Simulation summary

compound & symmetry & case & method & remark & result & experimental value \\
\hline
CrPt4Ni3 & I4/mmm & - & HISS & - & mean density of states in a window of roughly ±0.2 eV centred on E_F 0.303 states/eV per atom; degree of spin polarisation around E_F -41.91 %; largest on-site spin moment 3.114 μ_B & - \\
tetragonal Hf-V compound Hf8V & I4/mmm, tetragonal & using the Nb8V cell parameters & r²SCAN & - & mean density of states in a window of roughly ±0.2 eV centred on E_F 1.333 states/eV per atom & - \\
tetragonal Fe-Ni compound FeNi3 & I4/mmm, tetragonal & using the FePd3 cell parameters & r²SCAN & - & mean density of states in a window of roughly ±0.2 eV centred on E_F 0.946 states/eV per atom; mean carrier speed at the Fermi energy 2.709 10⁵ m/s; degree of spin polarisation around E_F -67.18 %; largest on-site spin moment 3.435 μ_B; M_orb for the most magnetic atomic species 0.067 μ_B & unstrained FeNi3 (Cu3Au type, Pm-3m): ordered moment = 2.99 μB (for Fe, ordered state) \\
tetragonal nickel lithium phosphide Ni5LiP & P4/mmm, tetragonal & - & LDA+SOC & - & mean density of states in a window of roughly ±0.2 eV centred on E_F 1.117 states/eV per atom; largest on-site spin moment 0.002 μ_B & - \\
hexagonal Co6BSiGe & P-6, hexagonal & FM state & r²SCAN & - & mean density of states in a window of roughly ±0.2 eV centred on E_F 0.702 states/eV per atom; degree of spin polarisation around E_F -65.41 %; largest on-site spin moment 1.327 μ_B & - \\
trigonal Ba-In-Cd compound Ba2In6Cd & P-3m1, trigonal & - & WC & - & mean density of states in a window of roughly ±0.2 eV centred on E_F 0.513 states/eV per atom & - \\
hexagonal Hf-Cu-Sn compound HfCuSn & P63/mmc, hexagonal & - & r2SCAN+rVV10 & - & mean density of states in a window of roughly ±0.2 eV centred on E_F 0.318 states/eV per atom & - \\
InSbSTe2 & Imm2 & - & HSE & - & mean density of states in a window of roughly ±0.2 eV centred on E_F 0.372 states/eV per atom & - \\
orthorhombic lutetium zirconium silicide LuZrSi2 & Amm2, orthorhombic & - & r²SCAN & - & mean density of states in a window of roughly ±0.2 eV centred on E_F 0.387 states/eV per atom; mean carrier speed at the Fermi energy 4.290 10⁵ m/s; modulus of rigidity (Hill average) 82.22 GPa; Hill-averaged Young's modulus 201.6 GPa; ν_VRH 0.226; longitudinal wave velocity of the polycrystalline aggregate 5.682 km s⁻¹ & - \\
L10 AuCu & P4/mmm & +1.6% uniaxial strain along [110], other dimensions held & GGA-PBEsol & - & mean density of states in a window of roughly ±0.2 eV centred on E_F 0.301 states/eV per atom; strain-induced change in total energy 2.385 meV atom⁻¹; uniaxial tensile stress (negative in compression) 3.264 GPa & - \\
monoclinic niobium tungsten sulfide NbW2S6 & Cm, monoclinic & using the NbW2Se6 cell parameters & r2SCAN+rVV10 & - & mean density of states in a window of roughly ±0.2 eV centred on E_F 0.252 states/eV per atom & - \\
Co3N & P6322 & +1.6% biaxial strain in the (10-10) plane, other dimensions held & r²SCAN & - & mean density of states in a window of roughly ±0.2 eV centred on E_F 0.964 states/eV per atom; degree of spin polarisation around E_F -75.58 %; largest on-site spin moment 1.358 μ_B & - \\
Ti2VNi3 & R-3m & - & GGA-PBEsol & - & mean density of states in a window of roughly ±0.2 eV centred on E_F 1.339 states/eV per atom & - \\
rhombohedral BaRhF6 (barium hexafluoridorhodate(IV)) & R-3m, rhombohedral & - & TM & - & mean density of states in a window of roughly ±0.2 eV centred on E_F 0.688 states/eV per atom; degree of spin polarisation around E_F -98.82 %; largest on-site spin moment 0.655 μ_B & - \\
tetragonal Hf-Co compound Hf2Co & I4/mcm, tetragonal & using the Ta2Co cell parameters & HSE & - & mean density of states in a window of roughly ±0.2 eV centred on E_F 0.855 states/eV per atom & - \\
Pb2CSn & Ama2 & +1.5% biaxial strain in the (001) plane & r²SCAN & - & mean density of states in a window of roughly ±0.2 eV centred on E_F 0.304 states/eV per atom; strain-induced change in total energy 3.154 meV atom⁻¹; half-trace of the in-plane stress tensor (compression negative) 1.329 GPa & - \\
cubic Cr-Al compound CrAl & Pm-3m, cubic & - & PBEsol+SOC & not the ground state & mean density of states in a window of roughly ±0.2 eV centred on E_F 0.492 states/eV per atom; largest on-site spin moment 2.549 μ_B; maximum absolute local orbital moment 0.003 μ_B & - \\
orthorhombic scandium gallium antimonide Sc2GaSb & Cmcm, orthorhombic & uniaxial strain ε = -2.4% along [001] & HSE & - & mean density of states in a window of roughly ±0.2 eV centred on E_F 0.341 states/eV per atom & - \\
tetragonal Ti-Mo-Fe compound Ti6MoFe & I4/mmm, tetragonal & uniaxial strain ε = +1.5% along [001] & rMS-RPBEl & - & mean density of states in a window of roughly ±0.2 eV centred on E_F 1.257 states/eV per atom & - \\
rhombohedral titanium gallium carbide Ti2GaC & R3m, rhombohedral & uniaxial strain ε = -2% along [1-100] & HISS+SOC & - & mean density of states in a window of roughly ±0.2 eV centred on E_F 0.217 states/eV per atom; mean carrier speed at the Fermi energy 6.189 10⁵ m/s & - \\
rhombohedral platinum copper oxide PtCuO2 & R-3m, rhombohedral & - & GGA-PBEsol & - & mean density of states in a window of roughly ±0.2 eV centred on E_F 0.836 states/eV per atom & - \\
hexagonal Lu-Ir-Al compound LuIrAl & P-62m, hexagonal & under biaxial strain of -1.2% in the (0001) plane & r2SCAN+SOC & - & mean density of states in a window of roughly ±0.2 eV centred on E_F 0.627 states/eV per atom; strain-induced change in total energy 0.696 meV atom⁻¹; half-trace of the in-plane stress tensor (compression negative) -0.632 GPa & - \\
monoclinic silver bromide AgBr4 & C2/m, monoclinic & - & SCAN+rVV10 & doubtful & mean density of states in a window of roughly ±0.2 eV centred on E_F 0.478 states/eV per atom & - \\
LaIr2Ga2 & P4/nmm & - & r²SCAN & - & mean density of states in a window of roughly ±0.2 eV centred on E_F 0.433 states/eV per atom; modulus of rigidity (Hill average) 42.64 GPa; Hill-averaged Young's modulus 116.5 GPa; C11 211.7 GPa; C12 97.14 GPa; C13 120.1 GPa & - \\